r²SCAN+D3(BJ)-ATM gives Ba₂ZnO₂Br₂ in C2/m, #12 (keeping the Sr₂ZnO₂Br₂ lattice) a lowest optical phonon at the zone centre (negative if imaginary) of 76.62 cm⁻¹, a mean electronic relative permittivity of 3.866 and a long-wavelength refractive index (mean over directions) of 1.966.
r2SCAN predicts that GeN2 in Pa-3 (on the lattice of SiN2) has a lowest optical phonon at the zone centre (negative if imaginary) of 253.8 cm⁻¹.
PBEsol predicts that Mg₂SiGeBi₄ in I4̄, #82 has a lowest optical phonon at the zone centre (negative if imaginary) of 16.38 cm⁻¹.
HSE06 gives MgSc₂Pd₃ in P4/mmm, #123 (under an applied pressure of 10 GPa) a lowest optical phonon at the zone centre (negative if imaginary) of 94.31 cm⁻¹.
PBEsol predicts that In₂Al₂NP₃ in Amm2, #38 (keeping the In₂Al₂NAs₃ lattice) has a lowest optical phonon at the zone centre (negative if imaginary) of 55.36 cm⁻¹.
vdW-DF-cx gives Ba₂CaSb₂ in P3̄m1, #164 a lowest optical phonon at the zone centre (negative if imaginary) of 57.54 cm⁻¹.
HSE06 predicts that LaFeGe₃ in I4mm, #107 (-2.25% equibiaxial strain in (001)) has a lowest optical phonon at the zone centre (negative if imaginary) of 105.0 cm⁻¹.
PET-OMat-S (machine-learned potential) predicts that Ga₄Al₄NAs₇ in R3m, #160 has a lowest optical phonon at the zone centre (negative if imaginary) of 30.02 cm⁻¹.